Calculated properties

Compound & Space group & Case & Method & Remark & Result \\
\hline
exit-channel complex of the gas-phase InCl$_3$ + AlH(CH$_3$)$_2$ → InHCl$_2$ + Al(CH$_3$)$_2$Cl ligand exchange & - & spin singlet & ωB97X-D3(BJ) & - & In-Cl distance (bond that the reaction breaks) 2.49 Å; In-Cl Mayer bond order (bond that the reaction breaks) 0.51; Al-H distance (bond that the reaction breaks) 4.66 Å; Al-H Mayer bond order (bond that the reaction breaks) 0.00; In-H distance (bond that the reaction forms) 1.69 Å; In-H Mayer bond order (bond that the reaction forms) 0.95 \\
Si dangling bond (backed by three N) with added Cl near the interface of SiO2 on Si3N4 & - & 6.8 Å into the a-Si$_3$N$_4$ from interface 1 & hybrid DFT (HSE06) & one site in one model & net spin moment (charge state 0) 0.00 μB; length of the Cl atom's shortest bond, to Si (charge state 0) 2.083 Å; intrinsic atomic orbital (IAO) charge of the Cl atom (charge state 0) -0.26 e \\
aniline adsorbed on amorphous HfO2 with 6.7 F per nm² & - & adsorbed as the whole molecule, 0.84 per square nanometre & RPBE-D3//r²SCAN+rVV10 & not checked against measurements; one small patch, and a learned potential made the glass; the surface is metastable, as it has a lower form & adsorption energy (negative if bound) -1.31 eV \\
gas-phase dissociative electron attachment e⁻ + ZnMe(CH2tBu) → ZnMe⁻ + CH2tBu & - & - & ωB97M-V//ωB97X-D3(BJ) & not checked against measurements & thermochemical threshold energy at 0 K 2.23 eV \\
LaF$_3$(s) & P-3c1 & etch reaction LaF3(s) + 3 HI(g) → LaI3(g) + 3 HF(g) & ωB97M-V//r²SCAN+rVV10 & only r2SCAN+rVV10 has a lab check's verdict & overall reaction energy per atom removed 4.99 eV \\
restructured clean β-Si$_3$N$_4$(0001) after N-to-Cl exchange of 2.0 N nm⁻² at 3 Cl per N removed & - & reaction N(surface) + 3/2 Cl2(g) → 3 Cl(surface) + 1/2 N2(g), 1.50 nm^2 surface supercell & r²SCAN+rVV10 & not checked against measurements; a rebuilt layer, which a real surface needn't reach; its edge-sharing tetrahedra may be unusually reactive & mean reaction energy (from zero up to this coverage) -9.49 eV \\
elementary step N(CH$_3$)$_3$* + * → CH$_3$N(CH$_2$)CH$_3$* + H* on Ir(111) & - & - & RPBE//rev-vdW-DF2 & - & activation barrier from the adsorbed reactant 0.90 eV; energy of the transition state relative to the gas-phase reactant 0.74 eV \\
α-cristobalite SiO2(101) with 4.9 single silanols per nm² & - & reaction O-WF5* + AlHMe2 → O-WHF4* + AlMe2F (ligand swap with a co-reactant; following O-H* + WF6 → O-WF5* + HF; the grafted W is bonded to one O of the surface), 1.63 nm² cell & HSE06-D3(BJ)//r²SCAN+rVV10 & not checked against measurements & adsorption energy before reaction (negative if bound) -1.42 eV; reaction energy (from the separated reactants to the separated products) -0.41 eV; reaction energy (from the separated reactants to the separated products, at the best site found) -0.36 eV; reaction energy (from the separated reactants to the adsorbed products, before desorption) -1.93 eV; desorption energy of the gaseous product 1.52 eV \\